| Formula | Case | Theory | Remark | Result |
|---|---|---|---|---|
| Sb_2 on TiN(111):F, with F in all sites of the next N layer | energetically best arrangement flat on the substrate | r2SCAN+rVV10 | an idealized termination | shortest Sb-Sb distance within the cluster 2.48 Å; shortest distance to a surface F atom 3.47 Å; net Bader charge on the cluster 0.06 e; net Hirshfeld spin moment on the cluster 0.0 μB; adhesion energy against the free cluster frozen in this shape (positive if bound) 0.28 eV |
| ZB indium monophosphide | Se substituting for P neighboring a missing P atom, charge +1, spin 1/2, about C1 symmetry, nucleus: P with 4 In at 2.55 to 2.56 Å, 2.56 Å from the atom with the most spin | r2SCAN on HSE06 geometries | this charge is never the stable one; the isotropic part lacks core polarization | isotropic ³¹P hyperfine coupling a 112 MHz; axial ³¹P hyperfine coupling b (A∥ = a + 2b) 16.1 MHz |